Calculated properties

cubic AuAl2 (purple gold) (Fm-3m, no. 225), freestanding (100) thin film (t = 2.9 nm), 19 atomic layers, symmetric Al termination by r2SCAN meta-GGA => relaxed interlayer spacing (layers 1 and 2 from the top) 1.472 Å, relaxed interlayer spacing (layers 2 and 3 from the top) 1.495 Å, relaxed interlayer spacing (layers 3 and 4 from the top) 1.507 Å
Al3Sc (Pm-3m), free-standing 1.3 nm thick (110) film, 9 atomic layers, both faces Al-terminated, with 4.2 F atoms/nm² adsorbed in an ordered layer on the top face by r2SCAN meta-GGA => relaxed interlayer spacing (layers 1 and 2 from the top) 1.376 Å, relaxed interlayer spacing (layers 2 and 3 from the top) 1.478 Å, relaxed interlayer spacing (layers 3 and 4 from the top) 1.445 Å
tetragonal Pt2Si (diplatinum silicide) (I4/mmm, no. 139), freestanding (101) thin film (t = 0.33 nm), atomic layers: 3, termination: Pt on Si (both surfaces), as-cut outer layer spacing: 0.82 Å by r2SCAN meta-GGA => relaxed interlayer spacing (layers 1 and 2 from the top) 0.668 Å, relaxed interlayer spacing (layers 2 and 3 from the top) 0.668 Å
Ru2Si (Pnma), free-standing 0.8 nm thick (010) film, 4 atomic layers by r2SCAN meta-GGA => relaxed interlayer spacing (layers 1 and 2 from the top) 1.980 Å, relaxed interlayer spacing (layers 2 and 3 from the top) 2.005 Å, relaxed interlayer spacing (layers 3 and 4 from the top) 1.980 Å